DFT results

formula; symmetry; system; functional; remark; result; lab value
GaAl5As4Sb2; No. 1; point defect Si_Al (site 3 of 5), 1 of 10 replaced; SevenNet-0 (machine-learned potential); -; ΔE_sub 1.12 eV; -
α-caesium chloride(110); No. 221; slab thickness = 11.5 Å; LDA; -; VBM depth below vacuum 5.52 eV; CsCl (Pm-3m): ionisation energy 7.71 eV (photoelectric threshold)
Al4GeO8(001); No. 12; slab thickness = 22.8 Å; LAK; -; calculated band gap E_g 2.99 eV; -
ordered Mg0.5Zn0.5O(010); No. 8; slab thickness = 4.9 Å; PET-OMat-S+D3(BJ) (machine-learned potential); -; surface energy 1.47 J/m²; -
ordered AlP0.6As0.4(11-20); No. 160; slab thickness = 3.9 Å; PBE; doubtful: it includes the strain energy of another functional's geometry; surface energy 0.66 J/m²; -
ordered Ge0.5Si0.5O2(001); No. 4; slab thickness = 7.0 Å; RPBE; -; EA 5.06 eV; -
ZrTiSeS5; Pm; sheet, 1 layer; PBE+D3(BJ); doubtful; EA 5.16 eV; -
ordered Mg0.25Cd0.25Zn0.5O(010); No. 8; slab thickness = 6.8 Å; PBE; -; EA 4.40 eV; -